At the r²SCAN level, the tetragonal Ta4C5 (001) surface [I4/m, No. 87] shows a WF of 4.60 eV.

At the r²SCAN level, the (211) surface of Nd5NSe4 [P21/m] shows a WF of 2.46 eV.